First-principles data

6-atom Al cluster on Ru(0001), with a full layer of H in fcc hollows, lowest-energy isomer identified, without surface reaction
functional: r²SCAN+rVV10
remark: this method missed its lab check; a larger cell may hold a lower, longer shape; rests on an intact structure that is metastable against reacting with the surface
−E_form per atom of the adsorbed cluster, relative to isolated adatoms (positive = stable): 0.56 eV
binding energy of one atom to the rest of the adsorbed cluster, relative to an isolated adatom (positive if bound): 0.79 eV
formation energy per atom relative to the bulk metal: 0.17 eV
per-atom atomisation energy of the adsorbed cluster into gas-phase atoms, leaving the clean slab: 3.57 eV
energy required to break up into separate 4- and 2-atom clusters on the surface: 0.65 eV
energy required to break up into separate 3- and 3-atom clusters on the surface: 0.45 eV

solution reaction H2O + Si(OH)3(OSiF2(OH)) → SiF2(OH)2 + Si(OH)4 (solvent: water), solutes in molecular (undissociated) form, 1 M in pure water, implicit solvation only
functional: ωB97M-V/C-PCM//B3LYP-D4
remark: checked against only a few measurements
ΔG at 25 °C: -1.6 kJ/mol

reaction Mo(CH2CHCH2)Cp(CO)2* + O* → Mo(CH2CCH2)Cp(CO)2* + OH* on Mo(321)
functional: r²SCAN+rVV10//rev-vdW-DF2
remark: this method puts whole depositions too far uphill
reaction energy with each species adsorbed separately: 0.21 eV

zincite (zinc monoxide), N_O, charge +1, spin 1, about C1 symmetry, nucleus: O with 4 Zn at 1.96 to 1.98 Å, 3.14 Å from the atom with the most spin
functional: PBEsol on HSE06 geometries
remark: this charge is never the stable one
isotropic ¹⁷O hyperfine constant A_iso: -2.16 MHz
anisotropic part b of the ¹⁷O hyperfine interaction (A∥ = a_iso + 2b): -3.37 MHz
C_Q(¹⁷O): -0.47 MHz
atomic spin population (Voronoi partitioning): 0.041 electrons

surface reaction CH3N(C)CH2CNCH2_ads → CH3N(C)CH2CNCH_ads + H_ads on single-crystal Co(0001)
functional: optB88-vdW//rev-vdW-DF2
remark: the same calculation in rev-vdW-DF2 missed its lab check
E_TS − E_IS, with the adsorbed reactant as initial state: 0.66 eV

missing O atom at the (110) 180° domain wall of ferroelectric orthorhombic HfO2 (space group Pca2₁), with the tetragonal pattern reversed and the polar layers in register, charge 0, defect at (0.25, 0.75, 0.25) of the non-polar parent's cell, 3-fold O site, one defect per 73 Å² of wall, wall moving with oxygen crossing the cation plane
functional: r²SCAN on r²SCAN+rVV10 geometries
remark: not checked against measurements; depends on the cell's width
easier-direction activation barrier for a domain-wall step across the defect: 0.261 eV
ΔE‡ of the domain-wall step through the defect, harder direction: 0.530 eV
overall migration barrier of the domain wall past the defect in the easier direction: 0.604 eV
overall energy barrier for the domain wall to pass the defect, harder direction: 0.613 eV
pristine-wall migration barrier for the same area of wall: 0.283 eV

hydrogen-passivated Si0.5Ge0.5(100)-2×1 surface (one H on each dimer atom), C atom (in C2H5O2; bonded to 3 H and C) of reacted acetic acid (turned into C2H5O2 (with H from the slab, on Si)), 0.82 nm⁻² coverage
functional: HSE06 ΔSCF on r²SCAN+rVV10 geometries
remark: one random arrangement of the alloy; other products may be lower
C 1s binding energy (referenced to the vacuum level of the adsorbate-free surface, calibrated to one measured line): 289.94 eV

CHC(O)O adsorbate on Cu(111)
functional: rev-vdW-DF2
d_min(C–Cu), adsorbate C to surface Cu: 1.98 Å
d_min(O–Cu), adsorbate O to surface Cu: 1.98 Å
d(C–H) in the adsorbate: 1.10 Å
adsorbate C–C bond length: 1.50 Å
longest C–O bond in the adsorbed species: 1.39 Å

amorphous InGaZnO4 of low density (5.53 g/cm³), In atom (bonded to 6 O; 3.40 Å from the defect) at interstitial H (charge -1; as H on metal; nearest metals In at 1.8 Å, In at 2.0 Å, In at 3.3 Å, Zn at 3.4 Å and Ga at 3.4 Å)
functional: LAK on r²SCAN geometries
remark: such values missed their lab check, which had only other elements; a learned potential made the glass; usually not the lowest form at this charge; the sign means little, as η is near 1
¹¹⁵In quadrupolar coupling constant C_Q: 196 MHz

O vacancy with added F near the interface of SiO2 on the polar faces of GaN, 0.7 Å into amorphous SiO2 from interface 1 (Ga face, (0001), of GaN)
functional: r2SCAN meta-GGA
remark: one site in one model; the same calculation in HSE06 missed its lab check
E_t − E_v (+1/0), GaN: 2.21 eV

dissociation of adsorbed MoCl into adsorbed Mo and Cl on the Si-terminated (112) surface of tetragonal MoSi2 at an initial oxygen coverage of 12.1 atoms/nm², supercell area of 1.24 nm²
functional: optB88-vdW//rev-vdW-DF2
remark: the same calculation in rev-vdW-DF2 missed its lab check on clean surfaces' barriers; the surface itself rearranges; the layer rearranges into a higher form than its reference, and a lower one may exist; an adsorbed atom has sunk below the surface; the layer has a lower arrangement that the search missed; the saddle has no imaginary mode on a rigid slab; may include a further rebuilding of the surface
E_TS − E_IS, with the adsorbed reactant as initial state: 0.09 eV

pristine (110) facet of W, ordered monolayer of the amine C6H7N (R-NH2 → RNH2*, R = phenyl), grafting density 4.04 molecules/nm², 2 per simulation cell
functional: optB88-vdW on rev-vdW-DF2 geometries
remark: not checked against measurements
energy change per molecule on reaction of the gas with the uncoated surface (negative if energy is released): -1.36 eV

zinc-blende indium monophosphide, Au_In, neutral charge state, spin magnetic moment 2 μ_B
functional: PBEsol (partly with r²SCAN force constants) + T-matrix
remark: not checked against measurements; leaves out scattering by the defect's spin or reorientation; from a small supercell, whose images affect the defect strongly; sensitive to a small gap between the defect's levels
phonon-scattering resonance frequency f_res: 1.0 THz

amorphous multicomponent oxide with In, Ga and Zn cations in a mole ratio of 2:1:2, O atom (bonded to 1 In, 1 Ga and 2 Zn; 2.76 Å from the defect) at interstitial H (charge -1; as H on metal; nearest metals Zn at 1.6 Å, Zn at 1.7 Å, Ga at 2.8 Å, Zn at 3.3 Å and Ga at 3.3 Å)
functional: LAK on r²SCAN geometries
remark: such values missed their lab check; a learned potential made the glass; usually not the lowest form at this charge
C_Q(¹⁷O): 2.89 MHz

amorphous In-Ga-O with In:Ga = 2:1, O atom (bonded to 1 In and 2 Ga; 3.81 Å from the defect) at interstitial H (charge -1; as H on metal; nearest metals Ga at 1.5 Å, Ga at 2.6 Å, Ga at 2.9 Å, In at 2.9 Å and In at 3.3 Å)
functional: HSE06 on r²SCAN geometries
remark: such values missed their lab check; a learned potential made the glass; usually not the lowest form at this charge; includes a lasting rearrangement of the glass
C_Q(¹⁷O): 5.87 MHz

the aqueous half-reaction [VOF3(H2O)2] + H⁺ + e⁻ ⇌ [VF3(OH)(H2O)2]
functional: r²SCAN-D4/SMD//B3LYP-D4 with 12 explicit outer waters
remark: the method's mean absolute error on like measurements is 0.30 V; a species often fell apart among outer waters
E° vs SHE: 0.25 V

diamond cubic elemental silicon, Ni_i, electrically neutral
functional: HSE06 (partly with r²SCAN force constants) + T-matrix
remark: not checked against measurements; rough, as an atom is too loosely held to be harmonic
phonon-scattering resonance frequency f_res: 1.1 THz

P4mm PbZr0.5Ti0.5O3(001) slab between two IrO2-terminated SrIrO3(001) electrodes held at the same potential, 17 cation planes thick, ending in PbO, ordered alloy, cubic perovskite SrIrO3 strained to fit the film, abrupt single-domain model, planes counted from the interface that the polarization points away from
functional: r²SCAN+rVV10
remark: not checked against measurements
mean Bader charge per cation in cation plane 13: 1.40 e
mean Bader charge per cation in cation plane 14: 2.46 e
mean Bader charge per cation in cation plane 15: 1.40 e
mean Bader charge per cation in cation plane 16: 2.46 e
mean Bader charge per cation in cation plane 17: 1.38 e

oxygen-vacancy–nitrogen complex near the interface of an amorphous Al2O3 film on amorphous InGaZnO4, at a depth of 6.4 Å in amorphous InGaZnO4 from interface 1
functional: HSE06 hybrid DFT
remark: one site in one model; the defect moves or rebonds away from this site; a lower structure may be missing; the passivant doesn't stay bonded at the defect; includes a wider rearrangement of the stack; not checked against measurements
detachment energy of nitrogen as a free atom when the Fermi level lies at the valence band edge of amorphous InGaZnO4: 5.57 eV

wurtzite AlN in P63mc, interstitial Al, charge +1
functional: r2SCAN meta-GGA
Bader partial charge q on one aluminum atom lying 0.0 Å from the defect center: 0.97 e
Bader partial charge q on one nitrogen atom lying 1.8 Å from the defect center: -2.40 e
average net Bader charge of 2 nitrogen atoms at a distance of 1.9 Å from the defect centre: -2.46 e
Bader charge of one Al atom 2.4 Å from the defect center (lower value of the 2 types at that distance): 2.31 e
4-atom average QTAIM charge for the higher-valued of 2 kinds of Al site 2.4 Å from the defect centre: 2.38 e
Bader partial charge q on one aluminum atom lying 2.5 Å from the defect center: 2.39 e

amorphous In-Ga-Zn oxide (In:Ga:Zn = 2:2:1), Zn atom (with a share of the trapped electrons; neighbours O at 1.98, 1.98 and 2.01 Å; nearest metal In at 2.62 Å; 5.42 Å from the defect) at interstitial H (charge -1; as a hydroxyl; nearest metals In at 2.6 Å, In at 2.8 Å, In at 2.9 Å, Ga at 3.0 Å and In at 3.1 Å)
functional: r2SCAN meta-GGA
remark: such values missed their lab check; a learned potential made the glass; the structure isn't a minimum in HSE06; metals trap two of the electrons, and in HSE06 such forms are almost never as stable as charge +1; includes a lasting rearrangement of the glass
⁶⁷Zn quadrupole coupling C_Q (eQV_zz/h): 6.7 MHz
asymmetry parameter of the nuclear quadrupole interaction: 0.69

hydrogenated amorphous silicon (a-Si:H) containing 10% hydrogen (H12Si108 supercell), reaction Si-H + H2 → Si-H + H2 of one molecule with one Si-H bond, at one 1.49 Å bond picked for a low transition state, with the attacked Si bonded to 2 H and 2 Si, and the leaving H to 1 Si, at the transition state
functional: r²SCAN+rVV10
remark: a learned potential made the glass; other bonds change too; the highest of 2 saddles; a higher saddle may lie on the way
net Bader charge of the silicon atom under attack: 0.40 e
Bader charge on the leaving H atom: -0.23 e
Bader charge on the attacking H atom of the molecule: -0.64 e
atoms-in-molecules (AIM) net charge of the transferred hydrogen: 0.10 e

OH-terminated amorphous SiO2 (4.1 OH nm⁻²), band of the antisymmetric Hf-Cl stretch of Cl bonded to Hf (one mode per cell) at the reacting site before the step O-H* + O-HfCl3* → (O)2HfCl2* + HCl (earlier: HfCl4 binds at O-H and loses Cl as HCl), 1.5 nm² surface cell
functional: rev-vdW-DF2
remark: one small patch, and a learned potential made the glass
⟨d⟩ of the stretching bonds: 2.395 Å

amorphous Si3N4 surface with 4.3 NH2 nm⁻² and 4.3 NH nm⁻², tetrakis(dimethylamido)molybdenum adsorbed on a full inhibitor layer of acetic acid (bound by AcOH + NH2* → C2H3O2* + NH3; 4.3 per nm²), less one molecule per cell,, surface cell area 1.16 nm²
functional: transition-state theory on r²SCAN+rVV10
remark: not checked against measurements; one patch of a glass that a learned potential made; the slab has a lower form; with estimated vibrations
Arrhenius desorption activation energy of the intact molecule at 250 °C: 0.70 eV
log10 of the desorption prefactor of the molecularly adsorbed species in s⁻¹ at 250 °C: 18.6
decadic logarithm of the molecular desorption rate constant in s⁻¹ at 150 °C: 10.3
decadic logarithm of the molecular desorption rate constant in s⁻¹ at 250 °C: 11.9
decadic logarithm of the molecular desorption rate constant in s⁻¹ at 350 °C: 13.0